TaNbW2SSe7 (Pm) was studied in PET-OMat-S (machine-learned potential) (remark: doubtful: it includes the strain energy of another functional's geometry), where its Nb2W2SSe7–Ta2W2SSe7 mixing energy (Pm endmembers as reference) equals -0.614 meV atom⁻¹.